Simulation summary

ordered Hg<sub>0.25</sub>Cd<sub>0.75</sub>Se<sub>2</sub> (No. 148) (temperature: 600, bands: hse06, carriers: electrons, doping: 19) was studied in perturbation theory (r2SCAN), where its AMSET input high-frequency relative permittivity equals 10.4.